First-principles data

We ran PBEsol on Si: the Si(001) surface with 1 B, 2 Cl and 1 H added, structure e9865f and found that its energy from the start is 0.15 eV. When TiN: the TiN(001) surface with 2 Cl and 1 H added, and 1 Ti removed, structure f5feeb is calculated with r2SCAN meta-GGA, the energy from the start is -2.22 eV. We ran PBEsol on HfO2: polar orthorhombic HfO2 with 1 C and 1 Zr added, and 1 Hf and 2 O removed, in charge state +2, structure b5d69c and found that its energy from the start is 0.44 eV. We ran r2SCAN meta-GGA on InP: the InP(110) surface with 1 Cl, 1 S and 2 H added, structure 92be85 and found that its energy from the start is -0.64 eV. When SiO2: α-quartz with 1 Al and 1 H added, and 2 O and 1 Si removed, in charge state +2, structure 1b3ebe is calculated with r2SCAN meta-GGA, the energy from the start is -2.27 eV. When Al2O3: the α-Al2O3(0001) surface with 1 O and 3 H added, structure 0e752b is calculated with PBEsol, the energy from the start is -3.14 eV. We ran PBEsol on SiC: 4H-SiC with 2 O and 1 H added, structure 188be9 and found that its energy from the start is -1.20 eV. When GaN: the GaN(10−10) surface with 1 Ga and 4 H added, structure efb7a9 is calculated with PBEsol, the energy from the start is -0.18 eV. When AlN: AlN with 5 N added, in charge state +2, structure 628b85 is calculated with PBEsol, the energy from the start is -0.10 eV. We ran PBEsol on MoS2: monolayer MoS2 with 1 Cl, 1 N and 1 H added, and 1 S removed, structure a8aef5 and found that its energy from the start is -5.61 eV. When MgO: MgO with 3 N added, in charge state +1, structure fdd0ad is calculated with PBEsol, the energy from the start is -7.25 eV.